{"compound": "Ca1 Sn2 Sr1 Te4", "space_group": "P2/m, No. 10", "system": "positive charge carriers (holes)", "method": "r2SCAN+SOC", "Seebeck coefficient at 300 K (doping 1e+18 per cm³) [μV/K]": 322, "Seebeck coefficient at 300 K (doping 1e+19 per cm³) [μV/K]": 148, "Seebeck coefficient at 300 K (doping 1e+20 per cm³) [μV/K]": 62, "Seebeck coefficient at 300 K (doping 1e+21 per cm³) [μV/K]": 36}
{"compound": "Ga2 Ni1 Y1", "space_group": "Cmcm, No. 63", "method": "r2SCAN meta-GGA", "resistivity rise at 300 K [% per K]": 0.36, "resistivity at 77 K [μΩ cm]": 3.9, "resistivity of 8nm wire along best of three axes at 300 K [μΩ cm]": 25, "current weighted mean free path at 300 K [nm]": 8.3, "Drude lifetime at 300 K [fs]": 13, "electronic thermal conductivity by Wiedemann Franz at 300 K [W/(m K)]": 32}
{"compound": "CoP2", "space_group": "P21/c", "system": "electrons", "method": "HSE06+SOC", "Seebeck coefficient at 600 K (doping 1e+18 per cm³) [μV/K]": -722, "Seebeck coefficient at 600 K (doping 1e+19 per cm³) [μV/K]": -550, "Seebeck coefficient at 600 K (doping 1e+20 per cm³) [μV/K]": -353, "Seebeck coefficient at 600 K (doping 1e+21 per cm³) [μV/K]": -159}
{"compound": "Ag1 Ho1 Sn1", "space_group": "P6₃mc, No. 186", "method": "r2SCAN+SOC", "remark": "The undoped crystal's own electrons and holes change the coefficient by 10 μV/K or more up to 10²⁰ per cm³ at 300 K, up to 10²⁰ at 600 K and up to 10²¹ at 900 K, and the second set's often at heavier doping and lower temperature too. Those values, of which some even have their sign reversed, hang on the overlap, and on giving electrons and holes the same relaxation time. r2SCAN can close a real gap. In the DFT code and without spin-orbit coupling, HSE06 gives these bands no gap", "undoped Seebeck coefficient (a, 300 K) [μV/K]": -13, "undoped Seebeck coefficient (a, 600 K) [μV/K]": -24, "undoped Seebeck coefficient (a, 900 K) [μV/K]": -30, "undoped Seebeck coefficient (c, 300 K) [μV/K]": -17, "undoped Seebeck coefficient (c, 600 K) [μV/K]": -30, "undoped Seebeck coefficient (c, 900 K) [μV/K]": -34}